DFT results

PBE+D3(BJ) run on In₃Se₂S (Cm) finished: volume = 28.0 Å³/atom
MACE-MPA-0 (machine-learned potential) run on Zr₂GeSi₃N₈ (Pm) finished: volume = 12.5 Å³/atom